With RPBE//rev-vdW-DF2, we obtain for the reaction Ru(C6H6)(chd)(g) + 31/3 O3(g) → Ru(s) + 12 CO2(g) + 7 H2O(g) (chd: 1,3-cyclohexadiene) (remark: this method missed its lab check, putting depositions too far uphill) a ZPE-uncorrected reaction energy (electronic energies only) of -79.58 eV, a reaction free energy ΔG(T = 200 °C, p_i = 1 bar for each gas) of -84.30 eV, a reaction free energy ΔG(T = 300 °C, p_i = 1 bar for each gas) of -85.38 eV and a reaction free energy ΔG(T = 400 °C, p_i = 1 bar for each gas) of -86.45 eV.
With r2SCAN, we obtain for Co diffusion along the coincidence interface of Cu(111) with Al-terminated wurtzite AlN(0001) (matched at 13:9 surface cells, rotated by 13.9°, AlN strained by -2.2% and -2.2%) (remark: this method missed its lab check; an idealized interface) a relative stability of substitutional Co (energy above the lowest-energy Co state there) of 0.00 eV, a relative energy of the substitutional Co–vacancy pair on Cu sites, referenced to the most stable Co state there of 1.04 eV and a relative stability of the Co interstitial/interstitialcy (energy above the lowest-energy Co state there) of 2.11 eV.
Calculations on an O atom (bonded to 4 Zn; 3.64 Å from the defect) at an O vacancy holding one H (charge +1; as H on metal; the missing O was bonded to 4 Zn; nearest metals Zn at 1.7 Å, Zn at 1.9 Å, Zn at 2.1 Å, Zn at 2.4 Å and Zn at 3.4 Å) in amorphous Ga-Zn oxide (Ga:Zn = 1:2) with r2SCAN (remark: such values missed their lab check; a learned potential made the glass) yield a ¹⁷O quadrupole coupling C_Q (eQV_zz/h) of 2.36 MHz and a quadrupolar asymmetry of 0.66.
Calculations on Li/Hf co-doped zinc-blende GaN (12.5% Li and 25% Hf, as fractions of cation sites) (cell and ions relaxed to zero stress, single Ga30Hf12Li6N48 SQS cell) with HSE06 on r2SCAN+rVV10 geometries (remark: not checked against measurements) yield a relative energy (wurtzite phase = 0) of 108.3 meV per formula unit.
Calculations on the point defect I_Se in antimonselite (antimony selenide) (Wyckoff position 4c, coordinated by 3 Sb at an average distance of 2.76 Å) with DD-RSH-CAM yield a d_min(I–Sb), q = +1 of 3.09 angstrom, an off-center displacement of I (charge state +1) of 0.25 angstrom, a d_min(I–Sb), q = -1 of 3.10 angstrom and an off-center displacement of I (charge state -1) of 0.27 angstrom.
Calculations on an ordered monolayer of the phosphonic acid C12H11O3P (R-PO(OH)2 → RPO3H* + ½ H2, R = biphenyl-4-yl) on (111) face of bare gold (4.58 molecules/nm², 2 per cell) with rev-vdW-DF2 (remark: this kind of calculation missed its lab check; without the herringbone reconstruction) yield a molecular layer thickness, taken as the vertical distance from the uncoated surface's top atom to the layer's top atom, H not counted of 11.7 angstrom.
With r2SCAN on HSE06 geometries, we obtain for Zr_Al-La_Al in alpha-alumina (space group R-3c) (charge +2, spin 1/2, about C1 symmetry, nucleus: O with 4 Al at 1.85 to 1.97 Å, 2.58 Å from the atom with the most spin) a nuclear quadrupole coupling constant of ¹⁷O of 1.93 MHz and an integrated spin magnetization in the atom's Voronoi volume of 0.035 electrons.
With rev-vdW-DF2, we obtain for Bi_6 cluster on the bare buckled-dimer Si(100) surface in its p(2×2) cell (lowest-lying isomer found, unreacted with the support) (remark: the same calculation in r2SCAN+rVV10 missed its lab check) a binding energy per atom relative to isolated adatoms (positive = bound) of 0.67 eV, an adatom detachment energy (one atom, final state an isolated adatom) of 1.08 eV, a binding energy per atom relative to free atoms (positive = bound) of 3.42 eV, a dissociation energy into adsorbed 4-atom and 2-atom clusters of -0.09 eV and a dissociation energy into adsorbed 3-atom and 3-atom clusters of 0.48 eV.
Calculations on a Zn atom (bonded to 4 O at 1.88 to 2.09 Å) in amorphous oxide with a metal composition of In:Ga:Zn = 2:1:3 (undefected host, quenched structure no. 4) with r2SCAN with semicore states (remark: such values missed their lab check; a learned potential made the glass) yield an electric quadrupole interaction constant C_Q(⁶⁷Zn) of -23.9 MHz.
Calculations on atomic H adsorbed on Al/Ir-terminated IrAl(110) precovered with 11.7 F per nm² (1.02 nm² cell) with rev-vdW-DF2 (remark: the surface itself rearranges; the layer has a lower arrangement that the search missed; may include a further rebuilding of the surface) yield an adsorbate net charge from Bader charge analysis of -0.11 e, an adsorption-induced work function change of -0.04 eV and a highest harmonic vibrational frequency of the adsorbate of 2048 cm-1.
With r2SCAN+rVV10, we obtain for the ligand transfer Cl* + CF3COOH → CF3COO* + HCl, which hands CF3COO to a top Co atom (originally bonded to 5 Cl) on (10-14) facet of CoCl2 (1.49 nm² surface cell) a zero-point correction to the activation barrier from the adsorbed state of -0.12 eV, a ΔZPE of the transition state relative to the separated reactants of -0.09 eV, a ΔZPE_ads (before reaction) of 0.03 eV and a zero-point vibrational energy correction to the overall reaction energy, separated reactants to separated products of -0.13 eV.
With r2SCAN+rVV10 on rev-vdW-DF2 geometries, we obtain for an ordered monolayer of the carboxylic acid C7H5F9O2 (R-COOH → RCOO* + ½ H2, R = 1H,1H,2H,2H-perfluorohexyl) on (100) face of bare copper (2.63 molecules/nm², 1 per cell) (remark: this kind of calculation missed its lab check; such changes were mostly too negative) a ΔWF upon coating of 0.04 eV.
Calculations on the point defect Ta_Ge in diamond-cubic germanium (space group Fd-3m) with DD-RSH-CAM (remark: an unsure finite-size correction; spin-orbit coupling matters here, and is left out; less sure for a partly filled d or f shell; this method missed its lab check) yield an E(-/0) - E_VBM of 0.28 eV and an E_CBM - E(-/0) of 0.44 eV.
Calculations on v_N-B_Si in beta-silicon nitride (3-fold Si-coordinated N site, mean distance 1.73 Å, total magnetic moment 1 μB for q = +1 and 0 μB for q = 0) with r2SCAN (remark: one charge is never the lowest (negative U); such energies were too low in their lab check) yield an E_em^vert (e⁻ capture, initial q = +1) of 3.15 eV and a vertical photoionization energy for hole emission from charge state +1 of 1.84 eV.
With r2SCAN, we obtain for an extra S atom in amorphous WN (in one cell, at the most stable site, with nearby atoms W 2.34, W 2.44, W 2.53 Å away) (remark: a learned potential made the glass) a lowest of the three normal-mode frequencies of sulfur in a rigid host of 231 cm-1, a rigid-host ν_vib(S) for the middle of the three modes of 322 cm-1 and a sulfur vibrational wavenumber in the fixed host (highest of three modes) of 383 cm-1.
With r2SCAN on r2SCAN+rVV10 geometries, we obtain for a B atom (in BCl2; bonded to 2 Cl, and to Ge of the surface) of reacted BCl3 (split into BCl2 (on Ge) and Cl (on Si)) on adsorbate-free (100) surface of Si0.5Ge0.5 with p(2×2)-ordered tilted dimers (surface coverage 0.82 nm⁻²) (remark: one random arrangement of the alloy; other products may be lower) a ground-state Bader charge of B of 1.29 e.
Calculations on Co diffusion along the coincidence interface of Ru(0001) with Si-terminated 3C-SiC(111) (4:3 coincidence cell, rotation angle 30°, SiC strained by 1.4% and 1.4%) with r2SCAN (remark: this method missed its lab check; an idealized interface) yield a [2-1-10] diffusion activation energy, migration plus any defect formation of 3.09 eV, a [01-10] diffusion activation energy, migration plus any defect formation of 3.09 eV, an activation energy difference relative to bulk diffusion, along the easiest direction of -1.71 eV and a segregation-corrected activation energy difference, Q_gb + E_seg − Q_bulk (easiest direction) of -2.07 eV.
Calculations on Mg_In-Mg_In in cubic indium oxide (net charge 0, at the In lattice position having 6 O atoms 2.13 to 2.23 Å away) with r2SCAN (remark: such values missed their lab check) yield an initial-state O 1s core-level binding energy shift relative to the pristine crystal for an atom 3.0 Å from the defect center (higher value of 2 inequivalent site types at that distance) of -0.23 eV, an initial-state O 1s BE shift vs. pristine bulk (one atom, 3.1 Å from defect center) of 1.92 eV, an initial-state O 1s BE shift vs. pristine bulk (one atom, 3.5 Å from defect center) of -0.51 eV, an initial-state O 1s BE shift vs. pristine bulk (one atom, 3.8 Å from defect center) of -0.12 eV and an initial-state O 1s BE shift vs. pristine bulk (one atom, 5.7 Å from defect center) of 0.39 eV.
With r2SCAN molecular dynamics, we obtain for a recoil event initiated on the molybdenum sublattice of MoS2 (molybdenum disulfide) (2H, 6-fold S-coordinated PKA, 150 atoms, T = 0 K, r2SCAN+rVV10 lattice constants, PKA direction [-1 0.52 0.48 0.11] at 36° to a bond, impact parameter 0.9 Å on the Mo atom 3.0 Å ahead, one run, E_PKA = 32.6 eV) a PKA displacement at t = 767.86 fs of 3.21 angstrom.
Calculations on the aqueous cleavage of the Si-N bond of Si(NH2)F2-NHSiH3 (a cluster model of silicon nitride) by two HF (3 further explicit waters, etchant at 1 mol/L, its parts already together, associative path) with DLPNO-CCSD(T)/CBS//B3LYP-D4 plus ωB97M-V/SMD solvation (remark: this method missed its lab check) yield a ΔG(separated reactants → product complex) at 25 °C of -120.7 kJ mol⁻¹.
With LAK on r2SCAN geometries, we obtain for an In atom (bonded to 6 O at 2.11 to 2.28 Å) in amorphous ternary oxide containing indium and gallium in a mole ratio of 1 to 2 (undefected host, quenched structure no. 6) (remark: such values missed their lab check, which had only other elements; a learned potential made the glass) a C_Q(¹¹⁵In) of 181 MHz.
Calculations on the reaction Al(C2H5)* + H* → Al* + C2H6* on Al/Cu-terminated η2-CuAl(001) (axes b < c < a) with harmonic transition-state theory on rev-vdW-DF2 (remark: this method missed its lab check on barriers) yield a log₁₀(k_−1/s⁻¹), reverse step, per site with θ = 1 for each reacting adsorbate, T = 300 °C of 0.3.
With r2SCAN with half a core hole, we obtain for an O atom (neighbours In at 2.07 Å (which has 5 O), In at 2.14 Å (4 O), In at 2.20 Å (6 O); 2.36 Å from the defect) at an O vacancy (charge +2; the missing O was bonded to 4 In; nearest metals In at 2.2 Å, In at 2.5 Å, In at 2.5 Å, In at 2.6 Å and In at 3.1 Å) in amorphous oxide with a metal composition of In:Ga:Zn = 4:1:1 (remark: such values missed their lab check; a learned potential made the glass) an O K-edge NEXAFS onset shift referenced to the same atom without the defect of -0.37 eV and an O K-edge absorption centroid shift relative to the same atom without the defect of 0.07 eV.
With HSE06, we obtain for an added C atom (bonded to 1 O at 1.13 Å and 1 C at 1.34 Å with an angle of 174°; 1.1 Å into the amorphous SiO2 from the interface) at interstitial C (charge +1; spin moment 1 μB; 1.1 Å into the amorphous SiO2 from the interface) in a stack of SiO2 on (1-100)-oriented SiC (4H polytype) (remark: one small model of the interface; includes a wider rearrangement of the stack; atoms move off their sites) a ground-state IAO charge of C of 0.56 e.
With r2SCAN with semicore states, we obtain for a Ga atom (bonded to 4 O at 1.86 to 1.98 Å) in amorphous Ga-Zn oxide (Ga:Zn = 2:1) (defect-free, quenched sample 4) (remark: such values missed their lab check; a learned potential made the glass; the sign means little, as η is near 1) a ⁷¹Ga C_Q of -21.4 MHz.
With r2SCAN, we obtain for diffusion of the pair of substitutional Mn and a vacancy on Si sites in bulk fluorite NiSi2 (remark: not checked against measurements) a migration energy of 1.41 eV.
With r2SCAN+rVV10, we obtain for the point defect Fe_i in rhombohedral bismuth selenide (space group R-3m) (remark: a lower state may be missing) a number of unpaired spins in charge state +3 of 5, a number of unpaired spins in charge state +2 of 4, a Fe site-projected magnetic moment inside the PAW augmentation sphere, defect charge +3 of 3.57 Bohr magnetons and a Fe site-projected magnetic moment inside the PAW augmentation sphere, defect charge +2 of 3.40 Bohr magnetons.
With r2SCAN, we obtain for Co (cobalt) (space group P6_3/mmc) (uniaxial deformation normal to the (0001) planes, Poisson effect suppressed) (remark: past the first instability in PBEsol) a σ_true at 30% tensile strain of 37.1 GPa, a σ_true at 33% tensile strain of 36.9 GPa and a σ_true at 36% tensile strain of 36.3 GPa.
With CCSD(T)//ωB97X-D3(BJ), we obtain for the bimolecular gas-phase abstraction step CH3 + Ta(CH3)3Cl2 → CH3Cl + Ta(CH3)3Cl (remark: the same calculation in ωB97M-V missed its lab check on transition metals' reaction enthalpies; strong spin-orbit coupling is left out) an enthalpy of reaction at 298 K of 82.0 kJ mol⁻¹.
With dielectric-dependent r2SCAN hybrid on r2SCAN geometries, we obtain for Cu_i at the mixed-type threading dislocation (b = a+c) in ZnO (zinc oxide) (space group P6_3mc) (b = (1/3)⟨11-23⟩, u = [0001], gliding on (1-100), lowest-energy core of those found, linear defect density 1/(10.4 Å)) (remark: the same calculation in r2SCAN missed its lab check in Si; may not be converged with the cell's size) an E_b to the dislocation (q = +1, E_b > 0 attractive) of 1.84 eV.
Calculations on an In atom (bonded to 6 O; 3.12 Å from the defect) at interstitial H (charge +1; as a hydroxyl; nearest metals In at 2.5 Å, In at 2.7 Å, Ga at 2.7 Å, In at 2.7 Å and In at 2.9 Å) in amorphous ternary oxide containing indium and gallium in a mole ratio of 2 to 1 with HSE06 on r2SCAN geometries (remark: such values missed their lab check, which had only other elements; a learned potential made the glass) yield a C_Q(¹¹⁵In) of -196 MHz.
Calculations on an O atom (neighbours Ga at 1.90 Å (which has 4 O), Ga at 1.90 Å (4 O), Ga at 1.98 Å (5 O)) in Ga2O3 in the amorphous state (defect-free quenched configuration #8, spectral broadening 1 eV, measured ZnO peak used as the energy calibration standard) with r2SCAN with a full core hole (remark: not checked against measurements; a learned potential made the glass) yield an oxygen K-edge photoabsorption cross section at peak 1 of 3 of 1.22 Mb, a σ_abs at O K-edge peak 2 of 3 of 0.92 Mb and an O K-edge absorption cross section at the 3rd of 3 peaks of 0.44 Mb.